Computed values

Calculations on Ba<sub>2</sub>Zn<sub>3</sub>InGe<sub>4</sub> (No. 115) with r2SCAN meta-GGA yield a quadrupole coupling size (In) of 109 MHz and a highest NQR line (In) of 18.2 MHz.

Calculations on LaNiGa3 (I-4m2) with r2SCAN meta-GGA yield a mean Bader charge (La) of 1.47 e, a mean Bader charge (Ni) of -0.50 e and a mean Bader charge (Ga) of -0.32 e.

With HSE06 hybrid DFT, we obtain for BaSrAsI (No. 160) a calculated band gap of 2.0 eV.

With r2SCAN meta-GGA, we obtain for Ti<sub>5</sub>AlSn<sub>3</sub> (No. 193) an electrons per atom (filled shells, Sn 5p) of 3.1 and a band centre from the Fermi level (filled shells, Sn 5p) of -2.95 eV.

With r2SCAN+rVV10, we obtain for Ag2Pb2US6 (silver lead uranium sulfide) (C2/m, monoclinic) a formation energy of -0.7 eV per atom.

Calculations on SrBe<sub>2</sub>AsP (No. 107) with r2SCAN meta-GGA yield a mean Bader charge (Sr) of 1.47 e, a mean Bader charge (Be) of 1.60 e, a mean Bader charge (As) of -2.28 e and a mean Bader charge (P) of -2.39 e.

Calculations on RbCeIn<sub>2</sub>I<sub>6</sub> (No. 146) with r2SCAN+U yield a site moments (Ce) of 1.03 μB.

Calculations on Ag<sub>3</sub>F<sub>8</sub> (No. 14) with r2SCAN shifted to the HSE06 gap yield a refractive index at 589 nm (at 6° from a) of 1.77, a refractive index at 589 nm (along b) of 2.38 and a refractive index at 589 nm (nearly perpendicular to the ab plane) of 2.47.

With r2SCAN+U, we obtain for K2CuP2O7 (Pnma) a mean Bader charge (K) of 0.88 e, a mean Bader charge (Cu) of 1.30 e, a mean Bader charge (P) of 3.85 e and a mean Bader charge (O) of -1.54 e.

With r2SCAN meta-GGA, we obtain for BaMg<sub>4</sub>Au<sub>4</sub> (No. 137) an interband ε2 (0.5 eV) of 96, an interband ε2 (0.75 eV) of 59, an interband ε2 (1 eV) of 39, an interband ε2 (1.25 eV) of 27, an interband ε2 (1.5 eV) of 23 and an interband ε2 (2 eV) of 13.

With r2SCAN meta-GGA, we obtain for Ni<sub>3</sub>PdGe<sub>4</sub> (No. 6) an interband ε2 (0.5 eV) of 46, an interband ε2 (0.75 eV) of 27, an interband ε2 (1 eV) of 22, an interband ε2 (1.25 eV) of 23, an interband ε2 (1.5 eV) of 24 and an interband ε2 (2 eV) of 23.

With r2SCAN + SOC, we obtain for C<sub>6</sub>H<sub>8</sub>ClCuN<sub>2</sub> (No. 15) a valence spin splitting of 0.00 meV, a valence spin splitting coefficient α of 0.00 eV Å, a conduction spin splitting of 0.00 meV and a conduction spin splitting coefficient α of 0.00 eV Å.